Calculated properties

olivine LiMnPO<sub>4</sub>
functional: r²SCAN+U
maximum local magnetic moment: 4.24 μB
μ_0M_s: 0.00 T
FM stabilisation energy against the most favourable competing order: -13 meV per magnetic atom
measured: ordered moment = 5.2 μB (olivine, for Mn, neutron diffraction)

Sn2(PO4)F (P-1)
functional: r²SCAN+rVV10
calculated band gap E<sub>g</sub>: 3.11 eV

Mn<sub>2</sub>CoSi<sub>3</sub> (Pnma)
functional: r²SCAN
net magnetic moment μ: 0.00 μB per atom

Y<sub>9</sub>C (Cmcm)
functional: r²SCAN
cell volume per atom: 30.6 Å³/atom

V2NiIn5 (P4/mbm)
functional: DFT-LDA
bulk modulus B<sub>0</sub>: 107 GPa

Mn<sub>2</sub>TlAs<sub>2</sub> (I4/mmm)
functional: r²SCAN
cell volume per atom: 22.2 Å³/atom

BiNi<sub>3</sub>O<sub>6</sub> (Pc)
functional: r²SCAN+U+rVV10
formation enthalpy: -1.06 eV per atom

Sr<sub>2</sub>Zn<sub>4</sub>Mn<sub>2</sub>As<sub>2</sub>Te<sub>5</sub> (I-4m2)
functional: HSE
calculated band gap E<sub>g</sub>: 1.66 eV